First-principles data

TiSi3O8 in Immm by PBE => m<sub>h</sub>* (harmonic average over directions) 1.517 mₑ
Ba<sub>2</sub>ZrRuO<sub>6</sub> (barium zirconium ruthenium oxide) in Fm-3m, -3% (001) biaxial strain, out-of-plane dimension fixed by PBEsol => magnetization M 0.20 Bohr magnetons per atom
GeBi<sub>2</sub>Sb<sub>2</sub>Te<sub>7</sub> in P-3m1, biaxial ε<sub>∥</sub> = +1%, (0001) plane by HSE06@PBE (remark: doubtful: the step to a band edge, which was taken from another method's bands, may not hold here) => calculated direct band gap 0.377 eV
NaAgB<sub>2</sub>Se<sub>4</sub> in I422 by HSE06@PBE => calculated band-gap energy 1.59 eV
CdHgS<sub>2</sub> (cadmium mercury sulfide) in R3m by RPBE => volume 27.7 Å^3/atom
Ta2WC3 in C2/m, at 10 GPa by PET-MAD-S 1.6 (machine-learned potential) => volume 10.5 Å^3/atom
NbN (niobium nitride) in I4<sub>1</sub>md by LDA => calculated band-gap energy 0.20 eV [measured: NbN (phase not stated): band gap = 0 eV (a metal, no gap)]
2H graphite (C), biaxial ε<sub>∥</sub> = -2.4%, (0001) plane by rev-vdW-DF2 => lowest ω<sub>opt</sub>(Γ) (< 0 if imaginary) 47.44 cm^-1
B20 NiSi in P2<sub>1</sub>3 by LAK => electronic DOS in a window of about ±0.2 eV centered on the Fermi energy 0.323 states/eV per atom
InNbS<sub>3</sub> (indium niobium sulfide), freestanding sheet, -0.75% in-plane biaxial strain by MACE-MPA-0 (machine-learned potential) => E(ε) − E(0) 0.632 meV atom⁻¹, mean in-plane 2D stress (positive = tensile) -0.514 N/m
ZrHfCN in R3m by r2SCAN => electronic DOS in a window of about ±0.2 eV centered on the Fermi energy 0.223 states/eV per atom, mean Fermi speed 8.963 10⁵ m/s
LiV3O2F6 in P21/c by PBE+U => magnetization M 0.50 Bohr magnetons per atom